La2TeS2 (Fddd)
functional: HSE06
mixing energy relative to La₂Te₃ and La₂S₃ in the Fddd structure: -12.45 meV atom⁻¹